Computed values

crystal, case, theory, remark, m_spin(coated FM slab) − m_spin(uncoated FM slab) [μB per molecule]
adsorbate-free Co(0001) surface, "ordered monolayer of the phosphonic acid C11H25O4P (R-PO(OH)2 → RPO3H* + ½ H2, R = 11-hydroxyundecyl), molecules packed at 3.81 per nm², 1 to a cell", optB88-vdW on rev-vdW-DF2 geometries, not checked against measurements; uncertain by about 0.2 μB, 0.1